First-principles data

one Au adatom on H/Si(100)-(2×1) with H–Si–Si–H dimers was studied in PBEsol (remark: the same calculation in r2SCAN+rVV10 missed its lab check on barriers; it has partly or wholly broken a bond of the surface), where its ΔE_hop, second easiest direction equals 0.838 eV.
An O atom (bonded to 3 Ga at 1.83 to 1.99 Å) in a-InGaZnO₄ model prepared by cooling at 3 K/ps (undefected host, quenched structure no. 8) was studied in HSE06 on r²SCAN geometries (remark: such values missed their lab check; a learned potential made the glass), where its ¹⁷O NMR quadrupolar coupling parameter C_Q equals 5.65 MHz.
A free-standing 3.11 nm thick (111) film of NiSi2 (Fm-3m) (30 atomic layers, both faces Si-terminated and cut 0.78 Å above the next Ni layer, 300 K, current along [10-1]) was studied in RPBE on rescaled r²SCAN geometries (remark: not checked against measurements), where its Sharvin conductance per unit width with EF shifted by -0.2 eV equals 18.5 G₀/nm, its Sharvin conductance per unit width with EF shifted by -0.1 eV equals 20.0 G₀/nm, its Sharvin conductance per unit width with EF shifted by +0.1 eV equals 20.6 G₀/nm and its Sharvin conductance per unit width with EF shifted by +0.2 eV equals 23.2 G₀/nm.
the gas-phase dissociative electron attachment e⁻ + SiMe3(SMe) → SiMe2(SMe) + CH3⁻ was studied in B2GP-PLYP-D3(BJ)//ωB97X-D3(BJ) (remark: not checked against measurements), where its thermochemical onset at 0 K equals 3.81 eV.
Within RPBE, Cl on Ca's site in Al4Ca (I4/mmm) (remark: not checked against measurements) is found to have a defect formation energy relative to the lowest-energy Cl site at the Al-rich limit where a native defect becomes spontaneous of 0.00 eV, a defect formation energy relative to the lowest-energy Cl site at the Ca-rich limit where a native defect becomes spontaneous of 2.59 eV and a relative formation energy of Cl (most stable site = 0) at chemical potentials midway between the two limits of 0.99 eV.
the elementary step Si₃H₈* + F* → SiH₃SiH₂SiH₂* + HF* on C49-phase TiSi₂(021) with Si termination (axis order a < c < b) was studied in harmonic transition-state theory on r²SCAN+rVV10//rev-vdW-DF2 (remark: the same calculation in rev-vdW-DF2 missed its lab check on barriers; an adsorbate has partly split; the surface itself rearranges; a lower path, on which other bonds change too, may exist; a much lower path may exist), where its log10(kf/s⁻¹) at 200 °C, per site at unit coverages equals -13.0, its log10(kf/s⁻¹) at 300 °C, per site at unit coverages equals -8.4 and its log10(kf/s⁻¹) at 400 °C, per site at unit coverages equals -5.1.
the silicon–potassium neutral-atom pair in isolation (lowest potential curve found, separated-atom asymptote set to zero) was studied in scalar-relativistic Hartree-Fock (remark: not checked against measurements), where its V(r = 0.15 Å) equals 9552.1 eV, its V(r = 0.2 Å) equals 5496.0 eV, its V(r = 0.25 Å) equals 3463.5 eV, its V(r = 0.3 Å) equals 2364.6 eV, its V(r = 0.35 Å) equals 1717.2 eV and its V(r = 0.4 Å) equals 1228.0 eV.
wurtzite GaN with B on 8.33% of the cation sites ((0001) film at -3% biaxial strain, one quasi-random Ga44B4N48 cell) was studied in PBEsol (remark: not checked against measurements), where its a-axis length equals 3.036 Å and its lattice constant c equals 5.179 Å.
An ordered monolayer of the alcohol C8H18O (R-OH → RO* + ½ H2, R = octyl) on clean Ru(0001) (5.29 × 10¹⁴ molecules/cm², 1 per cell) was studied in rev-vdW-DF2 (remark: this kind of calculation missed its lab check), where its ML thickness (top atom of uncoated substrate to top atom of film, leaving out H) equals 10.8 Å.
the reaction Si2H6* + Cl* → SiH3SiH2* + HCl* on Si-terminated CoSi2(111) was studied in r²SCAN+rVV10//rev-vdW-DF2 (remark: not checked against measurements; an adsorbed state has a lower form, perhaps behind a barrier; a bond is so stretched that an adsorbate may be little more than its pieces), where its ΔE of reaction with adsorbates at infinite separation equals -0.63 eV.
Ga on Al's site in zinc-blende AlP (F-43m) (neutral, 1e20 defects/cm³) was studied in HSE06 (partly with r²SCAN force constants) + T-matrix and Boltzmann transport (remark: the same calculation in r2SCAN missed its lab check), where its average phonon-defect scattering rate at 1 THz equals 0.096 ns⁻¹, its average phonon-defect scattering rate at 1.5 THz equals 0.63 ns⁻¹, its average phonon-defect scattering rate at 2 THz equals 3.1 ns⁻¹, its average phonon-defect scattering rate at 3 THz equals 75 ns⁻¹, its average phonon-defect scattering rate at 4 THz equals 69 ns⁻¹ and its average phonon-defect scattering rate at 6 THz equals 38 ns⁻¹.
gaseous SeCl2 (name: selenium dichloride) was studied in ωB97M-V//ωB97X-D3(BJ), where its cation relaxation energy (E_relaxed − E_neutral geometry) equals -0.12 eV and its anion relaxation energy (E_relaxed − E_neutral geometry) equals -1.69 eV.